formula, case, theory, remark, principal component of A(¹⁴N) with the smallest absolute value [MHz], ¹⁴N principal hyperfine coupling constant (middle by magnitude) [MHz], largest-magnitude principal component of the nitrogen-14 hyperfine interaction [MHz], core-polarization contribution to the ¹⁴N isotropic hyperfine coupling constant [MHz]
β-trisilicon tetranitride, "H interstitial defect neighboring a P substitutional on Si, charge +1, spin 1/2, about C1 symmetry, nucleus: N with 3 Si at 1.73 to 1.75 Å, 2.75 Å from the atom with the most spin", HSE, this charge is never the stable one, -0.04, -0.08, 2.42, -0.63
GaN (gallium mononitride), "native N interstitial neighboring a B substitutional on Ga, charge 0, spin 1/2, about Cs symmetry, nucleus: N with 1 N at 1.35 Å and 3 Ga at 1.94 to 2.01 Å, 1.35 Å from the atom with the most spin", HSE, -, -5.40, -6.43, 31.4, -11.7